Task: estimate the LDA result for CsRbBr2 (P4/mmm).
Answer: calculated smallest valence-to-conduction band gap at the same k-point 3.911 eV